Calculations on carbon replacing aluminum (CAl) in B3 AlAs (in the growth that favours it most, with chemical potentials relative to the elements of 0 eV for C and -1.25 eV for Al) with r2SCAN with HSE06 band edges (remark: not checked against measurements) yield an E_f(q = +1, E_F = E_VBM) of 3.20 eV, an E_f(q = 0, E_F = E_VBM) of 4.45 eV, an E_f(q = -1, E_F = E_VBM) of 6.16 eV, an E_f(q = -2, E_F = E_VBM) of 8.76 eV and a defect formation enthalpy with the Fermi energy at midgap of 4.25 eV. With r2SCAN with HSE06 band edges, we obtain for aluminum replacing tellurium (AlTe) in alpha-TeO₂ [P4₁2₁2, tetragonal] (in the growth that favours it most, with chemical potentials relative to the elements of -6.92 eV for Al and -0.97 eV for Te) (remark: not checked against measurements) an E_f(q = -1, E_F = E_VBM) of 3.62 eV, an E_f(q = -3, E_F = E_VBM) of 9.86 eV and a defect formation enthalpy with the Fermi energy at midgap of 1.54 eV. With r2SCAN with HSE06 band edges + a hydrogenic model with r2SCAN's band mass, we obtain for interstitial P in bixbyite In2O3 [Ia-3] (in the growth that favours it most, with chemical potentials relative to the elements of -1.35 eV for P) (remark: a lower state may be missing; not checked against measurements) an E_f(q = +2, E_F = E_VBM) of -1.46 eV, an E_f(q = +1, E_F = E_VBM) of 1.04 eV and an E_f(q = 0, E_F = E_VBM) of 3.62 eV. Calculations on scandium replacing hafnium (ScHf) in ferroelectric orthorhombic HfO₂ (in the growth that favours it most, with chemical potentials relative to the elements of -8.01 eV for Sc and -9.15 eV for Hf) with r2SCAN with HSE06 band edges + a polaron self-interaction correction (remark: not checked against measurements) yield an E_f(q = 0, E_F = E_VBM) of 1.63 eV. With r2SCAN with HSE06 band edges, we obtain for hafnium replacing boron (HfB) in monoclinic Al₇BN₈ [Cm, monoclinic] (an ordered alloy, in the growth that favours it most, with chemical potentials relative to the elements of -1.79 eV for Hf and -0.71 eV for B) (remark: the host itself is unstable; the chemical potentials are unsure; not converged with the cell's size; not checked against measurements) an E_f(q = +1, E_F = E_VBM) of -4.14 eV, an E_f(q = -1, E_F = E_VBM) of 5.18 eV, an E_f(q = -2, E_F = E_VBM) of 10.73 eV, an E_f(q = -3, E_F = E_VBM) of 16.12 eV and a defect formation enthalpy with the Fermi energy at midgap of -1.60 eV. With r2SCAN+rVV10 with HSE06 band edges, we obtain for a hydrogen interstitial (Hᵢ) in monoclinic As₂Te₃ (in the growth that favours it most, with chemical potentials relative to the elements of -0.71 eV for H) (remark: a lower state may be missing; not checked against measurements) an E_f(q = +1, E_F = E_VBM) of 1.06 eV, an E_f(q = 0, E_F = E_VBM) of 1.72 eV, an E_f(q = -1, E_F = E_VBM) of 1.97 eV and a defect formation enthalpy with the Fermi energy at midgap of 1.44 eV. With r2SCAN+rVV10 with HSE06 band edges, we obtain for chlorine replacing arsenic (ClAs) in zincblende InAs [F-43m, cubic] (in the growth that favours it most, with chemical potentials relative to the elements of -2.02 eV for Cl and -0.72 eV for As) (remark: not checked against measurements) an E_f(q = +2, E_F = E_VBM) of 0.02 eV and a defect formation enthalpy with the Fermi energy at midgap of 0.45 eV. With r2SCAN with HSE06 band edges, we obtain for selenium replacing oxygen (SeO) in rutile TiO₂ [P4₂/mnm, tetragonal] (in the growth that favours it most, with chemical potentials relative to the elements of -0.68 eV for Se and -3.71 eV for O) (remark: an unsure finite-size correction; not checked against measurements) an E_f(q = +6, E_F = E_VBM) of -10.30 eV. With r2SCAN with HSE06 band edges, we obtain for silicon replacing cadmium (SiCd) in zincblende CdS [F-43m, cubic] (in the growth that favours it most, with chemical potentials relative to the elements of 0 eV for Si and -0.39 eV for Cd) (remark: not checked against measurements) an E_f(q = +2, E_F = E_VBM) of -2.11 eV and a defect formation enthalpy with the Fermi energy at midgap of 0.00 eV. Calculations on a substitutional cadmium dopant (CdGe) in diamond-cubic Ge (in the growth that favours it most, with chemical potentials relative to the elements of 0 eV for Cd and 0 eV for Ge) with r2SCAN with HSE06 band edges (remark: an unsure finite-size correction; not checked against measurements) yield an E_f(q = 0, E_F = E_VBM) of 1.74 eV, an E_f(q = -1, E_F = E_VBM) of 1.93 eV, an E_f(q = -2, E_F = E_VBM) of 2.32 eV and a defect formation enthalpy with the Fermi energy at midgap of 1.55 eV. Calculations on a manganese interstitial (Mnᵢ) in α-Si₃N₄ (in the growth that favours it most, with chemical potentials relative to the elements of -0.26 eV for Mn) with r2SCAN with HSE06 band edges (remark: a lower state may be missing; an unsure finite-size correction; not checked against measurements) yield an E_f(q = -3, E_F = E_VBM) of 20.80 eV and an E_f(q = -4, E_F = E_VBM) of 26.07 eV. Calculations on Cd on Al's site in GaAl7N8 [Cm] (an ordered alloy, on the 2a site with 4 N neighbours at a mean 1.90 Å, in the growth that favours it most, with chemical potentials relative to the elements of 0 eV for Cd and -2.23 eV for Al) with r2SCAN with HSE06 band edges (remark: not converged with the cell's size; not checked against measurements) yield an E_f(q = -1, E_F = E_VBM) of 5.36 eV and a defect formation enthalpy with the Fermi energy at midgap of 2.75 eV.